First-principles data

| crystal | symmetry | method | remark | result |
|---|---|---|---|---|
| CsAgBr2 | R-3m | DFT (PBEsol) | doubtful | hole mass (harmonic mean over directions) 1.069 m_e |
| silver zinc titanium telluride (Ag2ZnTiTe4) | I-4 | DFT (PBEsol) | - | hole mass (harmonic mean over directions) 0.426 m_e; shear modulus (Hill average) 9.93 GPa; Young's modulus (Hill average) 27.95 GPa; elastic constant C11 59.90 GPa; elastic constant C12 45.58 GPa |
| MgZn2SSe2 | I-4m2 | DFT (PBEsol) | - | hole mass (harmonic mean over directions) 0.348 m_e; shear modulus (Hill average) 22.93 GPa; Young's modulus (Hill average) 61.33 GPa; elastic constant C11 103.7 GPa; elastic constant C12 30.68 GPa |
| Cd2HgSSe2 | P3m1 | r2SCAN meta-GGA | - | hole mass (harmonic mean over directions) 0.131 m_e |
| calcium silver indium selenide (CaAgInSe3) | Cm | TASK | doubtful | hole mass (harmonic mean over directions) 0.854 m_e |
| Li2TlGaSe4 | I-4 | DFT-LDA | - | hole mass (harmonic mean over directions) 0.469 m_e |
| Ni2GeO6 | C2/m | LDA+U | doubtful | hole mass (harmonic mean over directions) 2.056 m_e |
| Ca2MgPAs | Cmc21 | DFT-LDA | - | hole mass (harmonic mean over directions) 2.765 m_e |
| SrCaMgPBi | Cmc21 | r2SCAN meta-GGA | - | hole mass (harmonic mean over directions) 0.353 m_e; highest zone-centre vibration of the computed cell 297.5 cm⁻¹ |
| Bi2STeBr2 | P3m1 | DFT-LDA | - | hole mass (harmonic mean over directions) 0.741 m_e; shear modulus (Hill average) 14.40 GPa; Young's modulus (Hill average) 36.96 GPa; elastic constant C11 58.98 GPa; elastic constant C12 23.95 GPa |
| KAg2AsCl6 | R-3 | DFT (PBEsol) | doubtful | hole mass (harmonic mean over directions) 2.587 m_e |
| YGaV2O8 | I-4 | DFT (PBEsol) | - | hole mass (harmonic mean over directions) 1.740 m_e |